Compound; Space group; System; Method; Computed widest DOS gap near the Fermi level E_F [eV]; Computed electronic gap between occupied and empty levels [eV]
4H-germanium; -; -; DFT-r2SCAN; 0.265; 0.265
Bi5SbSeTe8; P1, triclinic; neutral Se antisite on the Te site (Se_Te) (site 6 of 8), 30-atom cell; HSE06@PBE; 0.497; 0.497
CdInAlO4; R3m, rhombohedral; -; HSE06@PBE; 2.577; 2.577
Y2ScInN4; P2/m, monoclinic; Zr dopant on an Y site (Zr_Y) (site 1 of 2), 1 in 8; SCAN; 1.006; 0.000